{"compound": "triclinic rubidium potassium bromide RbK2Br3", "space_group": "P1", "method": "MS0", "mixing energy relative to RbBr and KBr in the R3m structure [meV atom⁻¹]": 4.696}